Computed values

Within r2SCAN, BiPd3O6 in Cmmm, orthorhombic is found to have a mass density of 8.37 g/cm3, an energy relative to the most stable decomposition products of 35 meV per atom, a cohesive energy of 3.87 eV atom⁻¹ and a N(EF) of 0.24 per eV per atom.
ZrFe4As2 in Pnnm, orthorhombic was studied in r2SCAN, where its mass density equals 7.80 g/cm3, its energy relative to the most stable decomposition products equals 64 meV per atom, its cohesive energy equals 4.65 eV atom⁻¹ and its N(EF) equals 0.43 per eV per atom.
Within r2SCAN, MgCo2O4 in Fd-3m is found to have a mass density of 5.19 g/cm3, an energy relative to the most stable decomposition products of -32 meV per atom and a cohesive energy of 5.06 eV atom⁻¹.
Within r2SCAN, Ti2CdC MAX phase is found to have a mass density of 6.13 g/cm3, an energy relative to the most stable decomposition products of 14 meV per atom, a cohesive energy of 5.14 eV atom⁻¹ and a N(EF) of 0.46 per eV per atom.